Relaxed structures from a DFT study of a Si vacancy near the interface of SiO2 on Si0.75Ge0.25(001) strained to Si

They can include metastable forms and reference structures, such as a clean host or a free molecule. Learned potentials proposed many of the starting structures, and made any amorphous part.

A periodic cell (Ge20H6O69Si112, charge +2, net moment 2 μB), relaxed in r2SCAN:
207
Lattice="10.8886 0 0 0 10.8886 0 0.5327 0.1803 30.2467" pbc="T T T"
O 8.32 2.69 0.248
O 2.799 8.185 0.153
Si 4.39 4.099 0.599
Si 1.64 7.086 0.561
Si 3.926 9.306 0.6
Si 1.262 1.254 0.676
Si 7.237 1.547 0.73
Si 7.433 7.348 0.728
Si 9.119 9.082 0.704
Si 9.439 3.764 0.809
Si 2.801 5.399 1.836
Si 5.569 8.18 1.924
Si 2.811 0.024 1.955
Si 5.662 2.75 2.039
Si 8.303 5.504 1.958
Si 0.073 8.189 1.952
Si 8.28 10.826 2.083
Si 0.047 2.594 2.16
Si 4.187 6.761 3.234
Si 4.2 1.384 3.306
Si 1.489 4.058 3.3
Si 1.455 9.536 3.316
Si 6.979 4.126 3.377
Si 9.684 6.788 3.358
Si 6.839 9.527 3.386
Si 9.601 1.266 3.486
Si 2.857 2.742 4.703
Ge 5.513 5.433 4.739
Si 2.856 8.153 4.652
Si 8.281 8.166 4.706
Si 8.293 2.732 4.779
Ge 0.127 5.394 4.751
Ge 0.106 10.802 4.831
Ge 5.494 10.888 4.775
Ge 1.501 1.376 6.137
Si 4.166 4.061 6.144
Ge 1.521 6.814 6.12
Ge 6.928 6.817 6.133
Si 4.143 9.484 6.128
Ge 6.914 1.371 6.167
Si 9.647 4.043 6.163
Si 9.597 9.458 6.178
Si 5.524 2.73 7.535
Si 8.288 5.41 7.515
Si 10.999 8.14 7.53
Si 5.527 8.171 7.527
Si 2.829 10.853 7.529
Si 10.993 2.707 7.555
Si 2.845 5.428 7.554
Si 8.277 10.85 7.56
Si 9.628 1.348 8.912
Si 4.164 1.362 8.864
Si 1.476 4.049 8.902
Si 6.921 4.056 8.869
Si 4.19 6.819 8.91
Si 9.637 6.779 8.864
Si 1.469 9.499 8.889
Si 6.899 9.487 8.909
Si 2.861 2.729 10.272
Si 8.262 2.728 10.279
Ge 5.572 5.411 10.287
Ge 10.952 5.402 10.3
Si 8.29 8.102 10.255
Si 2.832 8.177 10.291
Ge 10.976 10.839 10.306
Ge 5.513 10.887 10.264
Ge 1.495 1.382 11.67
Ge 6.878 1.392 11.69
Si 4.2 4.062 11.68
Si 9.534 4.088 11.698
Ge 7.054 6.664 11.74
Ge 1.486 6.778 11.687
Si 9.582 9.445 11.654
Si 4.181 9.531 11.675
Si 10.902 8.074 13.031
Si 5.615 8.169 13.01
Si 8.216 10.813 12.984
Si 5.559 2.802 13.129
Si 10.971 2.768 13.068
Si 2.901 5.425 13.07
Si 2.867 10.911 13.14
Si 9.599 1.277 14.249
Si 1.415 9.425 14.303
Si 1.535 4.071 14.414
Si 4.256 6.884 14.372
Si 6.891 9.516 14.434
Si 7.008 4.168 14.458
Si 4.213 1.442 14.557
Si 9.642 6.819 14.585
Si 10.911 10.757 15.586
Si 8.408 2.7 15.667
Si 2.811 8.181 15.695
Ge 11.094 5.418 15.85
Ge 5.834 5.766 15.791
Si 8.272 8.237 15.842
Si 3.016 2.979 15.935
Ge 5.587 10.917 15.893
O 1.082 0.915 16.272
Si 10.092 3.618 17.011
Si 4.238 4.6 17.049
Si 7.297 1.189 17.135
Si 1.843 6.6 17.127
Si 3.957 9.633 17.094
Si 9.438 9.785 17.117
O 2.332 2.634 17.438
Si 0.826 1.999 17.456
Ge 6.937 7.187 17.524
O 3.099 5.652 17.597
O 8.404 10.97 17.622
H 3.021 10.57 17.773
O 5.06 4.017 18.312
O 6.818 2.042 18.427
H 9.628 3.97 18.362
O 1.129 7.23 18.44
O 10.019 8.994 18.426
Si 5.326 8.579 18.62
O 0.335 1.175 18.753
Si 6.34 3.434 19.107
O 7.572 4.494 19.144
O 9.606 6.444 19.173
Si 10.656 7.694 19.181
Si 8.034 6.042 19.398
O 5.94 9.87 19.439
O 4.733 7.549 19.749
Si 10.935 1.24 20.35
O 5.843 3.136 20.591
O 9.344 1.185 20.702
O 11.065 8.153 20.669
O 0.68 2.63 20.838
Si 5.645 10.429 20.946
O 4.655 0.812 20.987
O 7.765 6.347 20.974
O 0.719 10.792 20.985
O 3.26 2.996 21.206
Si 4.555 7.686 21.367
Si 4.712 2.364 21.45
O 1.589 4.99 21.601
Si 10.947 9.455 21.629
O 7.048 10.91 21.552
O 3.032 7.291 21.722
Si 8.604 0.266 21.832
Si 1.781 3.37 21.757
O 4.938 9.215 21.763
O 9.362 9.724 21.856
O 5.52 6.678 22.167
Si 7.014 6.122 22.406
Si 2.325 6.086 22.54
O 6.99 4.561 22.855
O 5.206 2.544 22.981
O 0.786 9.172 23.032
O 8.742 0.981 23.265
O 1.507 2.83 23.25
O 3.471 5.253 23.326
O 7.686 6.982 23.599
O 1.335 6.691 23.655
Si 6.204 3.511 23.821
H 1.964 3.222 24.002
Si 0.657 8.055 24.189
O 10.011 7.733 24.483
Si 8.079 1.208 24.713
O 7.2 2.566 24.671
O 5.339 4.376 24.885
Si 3.912 5.12 24.865
Si 8.571 7.22 24.932
O 7.173 10.798 25.119
O 2.744 4.194 25.52
O 1.344 8.591 25.533
O 4.018 6.57 25.558
O 8.698 5.808 25.739
O 9.297 1.42 25.757
O 7.952 8.367 25.905
O 5.428 8.823 25.924
Si 6.871 9.554 26.121
H 2.8 10.6 26.065
O 0.739 2.683 26.359
Si 4.53 7.664 26.635
Si 2.136 9.435 26.656
Si 2.014 3.562 26.811
Si 10.142 2.232 26.856
O 9.35 3.607 27.217
Si 8.947 5.182 27.207
O 3.251 8.416 27.291
O 3.084 2.614 27.566
O 5.256 4.157 27.643
O 6.908 10.183 27.627
O 1.603 4.781 27.787
O 5.391 6.841 27.752
O 1.094 9.956 27.792
O 10.15 6.033 27.923
O 5.35 1.451 27.96
O 10.349 1.2 28.104
O 7.584 5.343 28.059
Si 4.538 2.82 28.226
Si 6 5.448 28.306
Si 6.137 0.233 28.686
Si 0.56 5.532 28.751
Si 11.005 10.766 28.781
O 9.885 9.741 29.386
O 1.365 6.734 29.485
H 7.68 7.289 29.544
O 5.091 10.198 29.523
O 7.205 0.928 29.683
O 4.389 3.109 29.825
O 10.913 4.467 29.844
H 2.315 2.368 29.924
O 5.743 5.365 29.923
O 0.91 0.315 30.127

A periodic cell (Ge20H6O69Si112, charge -4), relaxed in r2SCAN:
207
Lattice="10.8886 0 0 0 10.8886 0 0.5327 0.1803 30.2467" pbc="T T T"
O 2.819 8.207 0.112
O 8.339 2.71 0.224
Si 1.673 7.119 0.628
Si 4.409 4.117 0.671
Si 3.936 9.314 0.659
Si 1.318 1.324 0.753
Si 7.263 1.584 0.798
Si 7.481 7.402 0.808
Si 9.155 9.114 0.778
Si 9.442 3.768 0.877
Si 2.817 5.418 1.855
Si 2.838 0.037 1.983
Si 8.343 5.524 1.979
Si 0.091 8.207 1.985
Si 5.579 8.215 1.956
Si 5.695 2.785 2.076
Si 8.293 10.848 2.11
Si 0.041 2.597 2.204
Si 4.216 1.418 3.34
Si 1.515 4.058 3.327
Si 4.196 6.795 3.27
Si 7.025 4.163 3.414
Si 9.696 6.816 3.4
Si 1.48 9.547 3.353
Si 6.86 9.547 3.428
Si 9.595 1.282 3.548
Si 2.88 2.762 4.723
Ge 5.53 5.448 4.745
Si 2.862 8.168 4.658
Si 8.295 8.187 4.717
Si 8.304 2.766 4.794
Ge 0.131 5.391 4.771
Ge 0.118 10.81 4.846
Ge 5.5 10.902 4.802
Ge 1.53 6.828 6.147
Ge 1.519 1.386 6.165
Ge 6.929 1.415 6.192
Si 9.657 4.041 6.216
Si 4.197 4.081 6.174
Ge 6.935 6.847 6.171
Si 4.129 9.493 6.155
Si 9.607 9.468 6.207
Si 8.292 5.419 7.531
Si 10.991 8.141 7.55
Si 5.497 8.188 7.544
Si 5.534 2.75 7.568
Si 11.012 2.695 7.585
Si 2.872 5.439 7.552
Si 2.829 10.857 7.559
Si 8.296 10.885 7.553
Si 4.167 1.379 8.895
Si 1.541 4.037 8.893
Si 6.945 4.074 8.915
Si 9.626 6.786 8.897
Si 1.464 9.493 8.928
Si 6.874 9.556 8.87
Si 9.65 1.33 8.969
Si 4.158 6.842 8.957
Ge 11.03 5.382 10.241
Si 8.22 8.178 10.181
Si 2.858 2.699 10.322
Si 8.315 2.746 10.308
Ge 5.547 5.427 10.3
Ge 5.497 10.903 10.295
Si 2.813 8.211 10.371
Ge 10.992 10.802 10.391
Ge 6.891 1.432 11.705
Si 4.211 4.058 11.72
Si 9.696 4.065 11.705
Ge 6.957 6.827 11.693
Si 9.524 9.377 11.685
Ge 1.58 1.289 11.793
Ge 1.409 6.793 11.766
Si 4.13 9.625 11.773
Si 8.633 5.706 13.03
Si 10.338 7.552 12.984
Si 5.541 8.238 13.024
Si 8.207 10.82 12.988
Si 11.068 2.712 13.08
Si 2.866 5.4 13.086
Si 5.655 2.893 13.18
Si 2.788 10.78 13.348
Si 9.577 1.302 14.258
Si 4.132 6.946 14.367
Si 4.261 1.442 14.481
Si 1.54 4.064 14.497
Si 7.161 4.352 14.472
Si 6.928 9.499 14.466
Si 10.877 8.329 15.1
Si 10.726 10.637 15.584
Si 8.373 2.693 15.721
Si 2.477 8.095 15.658
Ge 10.941 5.448 15.778
Ge 5.722 5.807 15.812
Si 3.104 2.94 15.915
Si 8.468 8.337 15.867
Ge 5.547 10.879 15.899
O 1.136 0.578 16.205
Si 10.21 3.49 16.952
Si 3.811 9.531 16.973
Si 4.202 4.623 17.106
Si 1.762 6.442 17.147
Si 7.222 1.204 17.172
Si 0.888 1.77 17.296
Si 9.306 9.927 17.275
O 2.395 2.386 17.351
Ge 6.991 7.22 17.427
O 3.013 5.551 17.763
O 8.275 0.165 17.901
H 3.04 10.443 17.869
O 6.675 2.074 18.45
H 9.829 3.732 18.374
O 5.02 4.11 18.431
O 1.086 7.228 18.45
Si 5.292 8.546 18.482
O 9.954 9.069 18.564
O 0.45 1.075 18.723
Si 6.322 3.486 19.116
O 7.597 4.496 19.159
O 9.592 6.462 19.217
Si 10.632 7.719 19.173
Si 8.009 6.074 19.342
O 5.806 9.89 19.337
O 4.786 7.529 19.715
Si 11.002 1.206 20.278
O 5.892 3.185 20.647
O 9.411 1.175 20.67
O 11.073 8.134 20.7
O 0.732 2.594 20.819
Si 5.642 10.425 20.844
O 4.695 0.833 21.017
O 7.75 6.354 20.964
O 0.763 10.785 21.008
O 3.301 3.003 21.257
Si 4.59 7.691 21.306
O 7.09 10.856 21.406
Si 4.765 2.385 21.461
O 1.614 4.983 21.593
Si 10.974 9.449 21.622
Si 1.801 3.361 21.739
O 3.065 7.292 21.701
O 4.959 9.224 21.718
Si 8.618 0.27 21.761
O 9.4 9.749 21.903
O 5.524 6.707 22.189
Si 7.025 6.15 22.389
Si 2.351 6.093 22.51
O 7.006 4.597 22.89
O 5.241 2.548 23.011
O 0.815 9.184 23.041
O 8.647 1.025 23.192
O 1.497 2.855 23.248
O 3.48 5.268 23.334
O 1.347 6.693 23.623
O 7.702 7.004 23.602
Si 6.22 3.539 23.839
H 1.935 3.277 23.994
Si 0.682 8.055 24.178
O 10.034 7.739 24.477
Si 8.097 1.242 24.686
O 7.22 2.605 24.702
O 5.339 4.393 24.897
Si 3.921 5.154 24.874
Si 8.587 7.242 24.934
O 7.213 10.833 25.143
O 2.747 4.255 25.547
O 4.058 6.616 25.536
O 1.378 8.563 25.528
O 9.373 1.467 25.657
O 8.718 5.841 25.751
O 7.988 8.409 25.898
O 5.47 8.851 25.949
H 2.817 10.577 26.032
Si 6.908 9.594 26.162
O 0.781 2.717 26.366
Si 4.571 7.681 26.651
Si 2.148 9.431 26.659
Si 10.173 2.247 26.829
Si 2.048 3.598 26.854
O 9.36 3.617 27.161
Si 8.982 5.199 27.223
O 3.277 8.424 27.283
O 3.138 2.643 27.559
O 5.307 4.163 27.644
O 5.428 6.836 27.738
O 1.093 9.976 27.748
O 6.941 10.222 27.654
O 1.63 4.797 27.832
O 10.203 6.029 27.909
O 10.344 1.185 28.036
O 5.37 1.451 27.966
O 7.615 5.358 28.056
Si 4.586 2.834 28.262
Si 6.034 5.45 28.348
Si 6.159 0.252 28.754
Si 0.582 5.545 28.824
Si 11.049 10.805 28.798
O 9.961 9.798 29.435
O 1.391 6.751 29.519
O 5.112 10.198 29.541
H 7.697 7.322 29.625
O 7.218 0.98 29.711
O 4.448 3.134 29.835
O 10.898 4.463 29.856
O 5.762 5.374 29.937
O 1.049 0.447 30.016
H 2.382 2.516 30.079

A periodic cell (Ge20H6O69Si112, charge -4), relaxed in r2SCAN:
207
Lattice="10.8886 0 0 0 10.8886 0 0.5327 0.1803 30.2467" pbc="T T T"
O 2.832 8.21 0.112
O 8.347 2.716 0.223
Si 1.685 7.12 0.622
Si 1.331 1.322 0.744
Si 4.428 4.113 0.678
Si 3.946 9.32 0.659
Si 7.278 1.583 0.794
Si 7.498 7.402 0.811
Si 9.173 9.116 0.787
Si 9.452 3.774 0.872
Si 2.832 5.423 1.85
Si 2.847 0.045 1.987
Si 8.362 5.531 1.988
Si 0.116 8.214 1.983
Si 5.598 8.224 1.954
Si 5.717 2.782 2.08
Si 8.312 10.86 2.109
Si 0.058 2.602 2.195
Si 4.234 1.421 3.341
Si 1.529 4.068 3.323
Si 4.215 6.799 3.266
Si 7.037 4.168 3.42
Si 9.725 6.83 3.402
Si 1.491 9.558 3.36
Si 6.875 9.563 3.428
Si 9.614 1.296 3.547
Si 2.904 2.778 4.718
Si 2.891 8.184 4.658
Si 8.321 8.207 4.717
Ge 5.532 0.039 4.809
Si 8.332 2.783 4.798
Ge 0.17 5.419 4.772
Ge 5.552 5.466 4.752
Ge 0.135 10.829 4.853
Ge 1.543 1.407 6.157
Ge 6.956 1.442 6.202
Si 4.218 4.094 6.179
Si 9.688 4.075 6.202
Ge 1.573 6.847 6.157
Ge 6.974 6.859 6.161
Si 4.17 9.506 6.152
Si 9.62 9.493 6.219
Si 8.328 5.443 7.538
Si 5.561 8.209 7.537
Si 11.01 8.156 7.537
Si 2.862 10.88 7.538
Si 0.154 2.736 7.566
Si 5.579 2.79 7.584
Si 2.917 5.456 7.577
Si 8.316 10.928 7.577
Si 4.205 1.396 8.877
Si 1.543 4.074 8.904
Si 9.663 6.805 8.907
Si 1.482 9.522 8.884
Si 6.926 9.561 8.898
Si 9.651 1.436 8.958
Si 6.989 4.114 8.953
Si 4.269 6.835 8.956
Si 8.274 8.177 10.224
Si 2.916 2.748 10.291
Ge 11.009 5.375 10.28
Si 2.857 8.199 10.267
Ge 5.538 10.936 10.292
Ge 10.991 10.865 10.295
Si 8.373 2.856 10.395
Ge 5.673 5.494 10.39
Si 9.612 9.449 11.639
Ge 1.54 1.364 11.671
Ge 6.933 1.451 11.714
Si 4.273 4.079 11.716
Ge 1.499 6.803 11.661
Si 4.149 9.571 11.674
Si 9.65 4.255 11.898
Ge 7.16 6.836 11.871
Si 11.042 2.731 13.014
Si 10.708 7.858 12.992
Si 5.56 8.243 12.957
Si 8.223 10.801 12.984
Si 2.893 5.411 13.054
Si 2.789 10.837 13.13
Si 5.652 2.863 13.198
Si 8.911 6.021 13.613
Si 9.611 1.294 14.225
Si 1.261 9.272 14.212
Si 4.256 6.887 14.33
Si 1.527 4.042 14.416
Si 6.856 9.5 14.437
Si 4.197 1.417 14.478
Si 7.198 4.308 14.463
Si 10.816 10.647 15.512
Ge 10.851 5.413 15.594
Si 8.258 7.969 15.554
Si 2.712 8.094 15.634
Si 8.37 2.64 15.695
Ge 5.746 5.711 15.805
Si 3.021 2.912 15.869
Ge 5.514 10.897 15.865
O 1.02 0.657 16.357
Si 10.146 3.551 16.92
Si 9.274 9.582 16.904
Si 4.166 4.552 17.003
Si 1.691 6.431 16.965
Si 3.879 9.557 17.033
Si 7.269 1.1 17.08
Si 0.814 1.894 17.375
O 2.341 2.462 17.361
Ge 6.892 7.21 17.426
O 8.285 10.772 17.548
O 2.94 5.512 17.563
H 2.98 10.46 17.806
O 4.969 3.925 18.301
H 9.747 3.885 18.312
O 1.036 7.095 18.33
O 9.907 8.869 18.275
O 6.792 1.947 18.425
Si 5.283 8.525 18.552
O 0.365 1.218 18.795
Si 6.29 3.362 19.024
Si 10.571 7.601 19.024
O 7.506 4.44 19.103
O 9.536 6.351 19.163
Si 7.936 6.014 19.283
O 5.864 9.825 19.438
O 4.699 7.523 19.76
Si 10.903 1.216 20.342
O 11.006 8.113 20.522
O 5.819 3.089 20.553
O 9.305 1.145 20.696
O 7.693 6.31 20.911
Si 5.596 10.387 20.919
O 4.609 0.774 21.016
O 0.618 2.56 20.995
O 0.663 10.746 20.97
O 3.229 2.959 21.232
Si 4.699 2.338 21.417
Si 4.537 7.663 21.354
Si 10.886 9.372 21.509
O 6.999 10.873 21.556
O 1.563 4.937 21.681
Si 8.565 0.201 21.791
Si 1.765 3.315 21.82
O 3.019 7.248 21.755
O 4.895 9.193 21.785
O 9.306 9.649 21.793
O 5.503 6.685 22.21
Si 7.006 6.114 22.353
Si 2.323 6.047 22.574
O 6.98 4.556 22.836
O 0.736 9.069 22.914
O 5.198 2.532 22.958
O 8.744 0.879 23.25
O 1.569 2.801 23.343
O 3.478 5.223 23.358
O 7.724 6.949 23.562
O 1.341 6.656 23.704
Si 6.207 3.491 23.784
H 2.031 3.239 24.065
Si 0.654 8.05 24.15
O 10.018 7.744 24.513
O 7.227 2.543 24.606
Si 8.111 1.19 24.693
O 5.359 4.332 24.883
Si 3.948 5.107 24.889
Si 8.569 7.21 24.917
O 7.197 10.807 25.163
O 1.377 8.685 25.431
O 4.096 6.571 25.541
O 2.775 4.217 25.575
O 9.35 1.462 25.697
O 8.716 5.813 25.738
O 7.93 8.358 25.88
O 5.428 8.853 25.976
H 2.871 10.601 26.096
Si 6.883 9.566 26.172
O 0.775 2.712 26.397
Si 2.142 9.449 26.637
Si 4.545 7.661 26.658
Si 10.164 2.246 26.855
Si 2.051 3.583 26.879
O 9.351 3.615 27.184
Si 8.978 5.199 27.221
O 3.215 8.373 27.248
O 3.135 2.628 27.594
O 5.299 4.168 27.65
O 1.072 9.971 27.725
O 6.944 10.196 27.665
O 1.639 4.803 27.835
O 5.402 6.841 27.767
O 10.205 6.032 27.899
O 5.392 1.454 27.961
O 7.609 5.377 28.047
O 10.339 1.188 28.065
Si 4.595 2.829 28.271
Si 6.029 5.455 28.354
Si 6.17 0.249 28.752
Si 0.585 5.553 28.818
Si 11.055 10.799 28.799
O 9.971 9.792 29.443
O 1.391 6.759 29.517
O 5.11 10.211 29.542
H 7.722 7.323 29.627
O 7.233 0.973 29.71
O 4.473 3.122 29.847
O 10.9 4.472 29.849
O 5.78 5.369 29.945
O 1.077 0.431 30.007
H 2.39 2.513 30.068

A periodic cell (Ge20H6O69Si112, charge -3, net moment 1 μB), relaxed in r2SCAN:
207
Lattice="10.8886 0 0 0 10.8886 0 0.5327 0.1803 30.2467" pbc="T T T"
O 2.833 8.252 0.133
O 8.343 2.76 0.244
Si 1.682 7.163 0.632
Si 1.327 1.371 0.739
Si 4.436 4.167 0.668
Si 3.953 9.364 0.661
Si 7.272 1.623 0.801
Si 7.502 7.453 0.819
Si 9.186 9.172 0.798
Si 9.448 3.822 0.884
Si 2.842 5.472 1.867
Si 2.851 0.097 1.986
Si 8.357 5.58 2.006
Si 0.128 8.27 2.013
Si 5.603 8.27 1.969
Si 8.315 0.02 2.13
Si 5.715 2.837 2.091
Si 0.056 2.647 2.206
Si 1.528 4.118 3.335
Si 4.224 6.85 3.291
Si 4.232 1.473 3.351
Si 7.037 4.217 3.443
Si 9.725 6.874 3.417
Si 1.511 9.625 3.391
Si 6.879 9.607 3.444
Si 9.618 1.347 3.569
Si 2.901 2.829 4.737
Si 2.907 8.24 4.695
Si 8.327 8.256 4.739
Ge 5.529 0.084 4.818
Si 8.336 2.832 4.831
Ge 0.168 5.467 4.79
Ge 5.559 5.521 4.784
Ge 0.15 10.904 4.887
Ge 1.543 1.496 6.215
Ge 6.954 1.472 6.215
Si 4.209 4.149 6.195
Si 9.691 4.133 6.239
Ge 1.562 6.904 6.168
Ge 6.979 6.919 6.198
Si 9.639 9.543 6.228
Si 4.187 9.565 6.196
Si 2.854 0.045 7.573
Si 8.328 0.065 7.585
Si 5.565 2.822 7.578
Si 2.898 5.525 7.586
Si 8.341 5.51 7.581
Si 0.137 8.22 7.575
Si 5.59 8.275 7.597
Si 0.159 2.84 7.65
Si 4.196 1.45 8.896
Si 6.973 4.148 8.928
Si 1.489 9.578 8.947
Si 9.678 1.428 8.965
Si 1.537 4.226 9.008
Si 4.228 6.908 8.961
Si 9.678 6.884 8.964
Si 6.987 9.605 8.972
Ge 5.534 0.082 10.292
Si 2.889 2.805 10.301
Si 8.336 2.82 10.318
Ge 5.604 5.504 10.329
Si 2.877 8.278 10.34
Si 8.392 8.27 10.351
Ge 10.991 10.897 10.38
Ge 11.063 5.623 10.453
Ge 1.602 1.386 11.717
Ge 6.901 1.485 11.698
Si 4.233 4.125 11.711
Si 9.693 4.145 11.736
Ge 7.012 6.894 11.744
Si 4.159 9.671 11.734
Si 9.752 9.466 11.88
Ge 1.543 7.102 11.972
Si 11.056 2.736 13.034
Si 5.519 8.26 13.013
Si 8.198 10.842 12.952
Si 2.918 5.474 13.094
Si 8.419 5.53 13.147
Si 5.559 2.83 13.165
Si 2.717 10.79 13.235
Si 0.447 8.621 13.77
Si 9.597 1.286 14.2
Si 4.182 1.373 14.444
Si 1.556 4.069 14.411
Si 4.215 6.922 14.417
Si 6.868 9.531 14.428
Si 7.023 4.183 14.489
Si 9.76 6.881 14.574
Si 10.788 10.473 15.299
Si 2.5 8.1 15.531
Si 8.344 2.604 15.672
Ge 5.718 5.705 15.83
Si 8.187 8.134 15.813
Si 3.047 2.884 15.855
Ge 11.065 5.323 15.894
Ge 5.498 10.87 15.89
O 1.068 0.442 16.127
Si 10.133 3.389 16.929
Si 3.775 9.501 16.94
Si 9.368 9.67 17.008
Si 7.271 1.09 17.108
Si 4.189 4.508 17.062
Si 1.844 6.493 17.121
Si 0.824 1.65 17.204
O 2.312 2.298 17.258
Ge 6.845 7.136 17.501
O 8.381 10.865 17.608
O 3.02 5.483 17.699
H 2.98 10.429 17.797
O 5.038 3.892 18.327
O 10.03 8.932 18.345
H 9.816 3.638 18.361
O 6.844 1.943 18.453
O 1.142 7.147 18.464
Si 5.197 8.521 18.498
O 0.376 1.006 18.645
Si 6.363 3.356 19.063
O 7.586 4.434 19.112
O 9.583 6.39 19.14
Si 10.643 7.637 19.105
Si 7.999 6.008 19.325
O 5.781 9.844 19.342
O 4.646 7.529 19.719
Si 10.984 1.163 20.215
O 9.399 1.153 20.635
O 5.91 3.091 20.592
O 11.002 8.108 20.627
O 0.756 2.545 20.731
O 7.763 6.301 20.942
Si 5.626 10.388 20.851
O 0.744 10.738 20.935
O 4.664 0.787 21.018
O 3.312 2.998 21.196
Si 4.539 7.667 21.32
Si 4.76 2.348 21.43
O 7.077 10.841 21.387
O 1.597 4.942 21.583
Si 10.948 9.413 21.568
Si 8.607 0.258 21.741
Si 1.803 3.317 21.681
O 3.024 7.276 21.747
O 4.957 9.187 21.735
O 9.384 9.734 21.874
O 5.508 6.658 22.133
Si 7.012 6.119 22.362
Si 2.312 6.052 22.523
O 6.994 4.568 22.857
O 5.224 2.538 22.979
O 0.811 9.128 22.97
O 8.649 1.017 23.169
O 1.504 2.773 23.179
O 3.453 5.239 23.336
O 1.292 6.644 23.629
O 7.668 6.984 23.579
Si 6.206 3.52 23.814
H 1.924 3.196 23.934
Si 0.65 8.036 24.143
O 9.991 7.768 24.431
Si 8.107 1.245 24.667
O 7.207 2.591 24.676
O 5.337 4.381 24.876
Si 3.924 5.152 24.87
Si 8.56 7.243 24.907
O 7.236 10.832 25.137
O 4.083 6.625 25.507
O 1.341 8.568 25.488
O 9.384 1.502 25.632
O 2.756 4.27 25.569
O 8.729 5.848 25.729
O 7.954 8.393 25.887
O 5.45 8.889 25.953
H 2.789 10.576 25.988
Si 6.904 9.605 26.158
O 0.784 2.748 26.383
Si 4.559 7.7 26.63
Si 2.119 9.432 26.619
Si 10.17 2.274 26.818
Si 2.055 3.623 26.874
O 9.353 3.639 27.165
Si 8.987 5.226 27.21
O 3.244 8.422 27.246
O 3.143 2.669 27.588
O 5.315 4.197 27.645
O 6.951 10.244 27.65
O 5.414 6.869 27.731
O 1.077 9.986 27.722
O 1.645 4.826 27.855
O 10.213 6.056 27.896
O 10.33 1.202 28.022
O 5.392 1.488 27.972
O 7.621 5.412 28.043
Si 4.6 2.867 28.269
Si 6.039 5.491 28.335
Si 6.179 0.284 28.749
Si 0.588 5.587 28.823
Si 11.063 10.837 28.778
O 1.385 6.796 29.534
O 9.987 9.842 29.459
O 5.129 10.237 29.545
H 7.738 7.375 29.632
O 7.238 1.003 29.72
O 4.48 3.171 29.847
O 10.896 4.518 29.866
O 5.78 5.422 29.931
O 1.089 0.504 29.97
H 2.403 2.586 30.101
